First-principles data

NaLiSnMoO6 (space group R3) was studied in PBEsol, where its lowest ω_opt(Γ) (< 0 if imaginary) equals -30.67 cm⁻¹.
Within MS2, ordered AlP0.5As0.5 (space group P-4m2) is found to have a lowest ω_opt(Γ) (< 0 if imaginary) of 128.4 cm⁻¹.